Calculated properties

CsRbCdCa2O4 (space group Cm, no. 8); DFT-LDA; average electron effective mass 0.35 m0
CsRbLi2BrCl3 (space group Cm); DFT (PBEsol); average electron effective mass 0.42 m0
AlAsSiSe (space group P3m1, no. 156); rSCAN (remark: doubtful); average electron effective mass 0.52 m0
K2NiCl4 (space group P4/mmm); DFT (PBEsol) (remark: doubtful); average electron effective mass 1.34 m0
LuNbS2O2 (space group C2, no. 5); r2SCAN meta-GGA (remark: doubtful); average electron effective mass 1.00 m0
HgBe4Se4Te (space group Imm2, no. 44); LAK (remark: doubtful); average electron effective mass 0.58 m0
Li2Ga2SeS3 (space group C2, no. 5); r2SCAN meta-GGA; average electron effective mass 0.35 m0
TaNiGa (space group F-43m, no. 216); r2SCAN meta-GGA; average electron effective mass 0.39 m0